Computed values

Within r2SCAN+rVV10, amorphous Ga40In31Hf29 oxide (remark: a learned potential made the glass) is found to have a harmonic specific heat at 100 K of 0.156 J g⁻¹ K⁻¹, a harmonic specific heat at 150 K of 0.228 J g⁻¹ K⁻¹, a harmonic specific heat at 200 K of 0.283 J g⁻¹ K⁻¹, a harmonic specific heat at 250 K of 0.325 J g⁻¹ K⁻¹, a harmonic specific heat at 300 K of 0.356 J g⁻¹ K⁻¹ and a harmonic specific heat at 400 K of 0.395 J g⁻¹ K⁻¹. Within r2SCAN+rVV10, amorphous Ti$_{0.55}$Hf$_{0.45}$O$_2$ (remark: a learned potential made the glass) is found to have a harmonic specific heat at 100 K of 0.151 J g⁻¹ K⁻¹, a harmonic specific heat at 150 K of 0.237 J g⁻¹ K⁻¹, a harmonic specific heat at 200 K of 0.306 J g⁻¹ K⁻¹, a harmonic specific heat at 250 K of 0.358 J g⁻¹ K⁻¹, a harmonic specific heat at 300 K of 0.397 J g⁻¹ K⁻¹ and a harmonic specific heat at 400 K of 0.447 J g⁻¹ K⁻¹.